DFT results

When a (010)-oriented OsBiSe surface in P21/c (film 16.0 angstroms in thickness) is calculated with r2SCAN meta-GGA, the electron affinity is 4.37 eV.